| Crystal | Space group | System | Method | Remark | ²⁷Al principal hyperfine constant A<sub>ii</sub> (smallest in magnitude) [MHz] | Principal ²⁷Al hyperfine coupling of second-largest magnitude [MHz] | Principal ²⁷Al hyperfine coupling of largest magnitude [MHz] |
|---|---|---|---|---|---|---|---|
| wurtzite aluminum nitride | P6<sub>3</sub>mc, hexagonal | Be<sub>Al</sub>–Vac<sub>Al</sub>, charge -1, spin 3/2, about Cs symmetry, nucleus: Al with 4 N at 1.87 to 1.91 Å, 3.67 Å from the atom with the most spin, mean of 2 alike | HSE06 | a state with opposed spins is lower; the ground state is unsure; the isotropic part lacks core polarization | -8.10 | -9.05 | -9.23 |
| alpha-Al2O3 | R-3c | C on Al's site next to Zr on Al's site, charge -1, spin 1/2, about C1 symmetry, nucleus: Al with 6 O at 1.81 to 2.04 Å, 3.13 Å from the atom with the most spin | HSE06 | this charge is never the stable one; the isotropic part lacks core polarization | 15.9 | 16.0 | 21.2 |